Crystal, Space group, Theory, Energy offset between the first and second valence bands [eV]
SrZnSbF, P4/nmm, r²SCAN, 0.00
LiTiNiAl, "F-43m, no. 216", r²SCAN, 0.12
H4N2SO2, Fdd2, r2SCAN+rVV10, 0.20
Er2P3N7, P-421m, r²SCAN, 0.00
RhSbS, "P213, no. 198", r²SCAN, 0.12
KCuThSe2S, "Cmcm, no. 63", r2SCAN+rVV10, 0.00
C10H8ClCuN2S, "P-1, no. 2", r2SCAN+rVV10, 0.00
SbI2Cl, Imm2, r2SCAN+rVV10, 0.53
(NH3OH)2SiF6·2H2O, C2/c, r2SCAN+rVV10, 0.00
K2SnTe3, Cmce, r2SCAN+rVV10, 0.00
ZnScAlS4, "Imma, no. 74", r²SCAN, 0.07
C12H8CuN5S2, P-1, r2SCAN+rVV10, 0.04
CaCuSeF, "P4/nmm, no. 129", r²SCAN, 0.00
Ra3(AsO4)2, "R-3m, no. 166", r²SCAN, 0.00
CsPd2Te3, P-3m1, r2SCAN+rVV10, 0.40
Pb5S2Br6, "C2/m, no. 12", r2SCAN+rVV10, 0.29
C8H12O5, "P-1, no. 2", r2SCAN+rVV10, 0.00
BaSnTeO6, "P312, no. 149", r²SCAN, 0.00
La4N2Te2Se, "C2/m, no. 12", r2SCAN+rVV10, 0.23
C3H4N6O4, Pna21, r2SCAN+rVV10, 0.00
C8H13NO6, P21, r2SCAN+rVV10, 0.00
Tl3Mg2SbS6, "C2/m, no. 12", r²SCAN, 0.84
La3AsO3, "R-3, no. 148", r²SCAN, 0.27
CuBe2GaSe4, "I-42m, no. 121", r²SCAN, 0.00
Ca4P2Se, "Fd-3m, no. 227", r2SCAN+rVV10, 0.00
C5H5F5O2Zn, P-1, r2SCAN+rVV10, 0.01
SrBi2S4, R-3m, r2SCAN+rVV10, 0.72
YCuOS, "P21, no. 4", r²SCAN, 0.00
AgAl5Te8, "C2, no. 5", r2SCAN+rVV10, 0.06
MgCdO2, "I-42d, no. 122", r²SCAN, 0.09
SrAcAsSe, R3m, r2SCAN+rVV10, 0.00
GaF3, Im-3, r²SCAN, 0.00